| crystal | case | method | remark | ¹⁷O NMR quadrupolar coupling parameter C_Q [MHz] |
|---|---|---|---|---|
| amorphous multicomponent oxide with In, Ga and Zn cations in a mole ratio of 1:3:2 | O atom (bonded to 2 Ga and 1 Zn; 2.83 Å from the defect) at an O vacancy (charge +2; the missing O was bonded to 3 Ga; nearest metals Ga at 1.7 Å, Ga at 1.9 Å, Zn at 3.1 Å, Zn at 3.3 Å and Ga at 3.4 Å) | HSE06 on r²SCAN geometries | such values missed their lab check; a learned potential made the glass; includes a lasting rearrangement of the glass; the sign means little, as η is near 1 | -3.87 |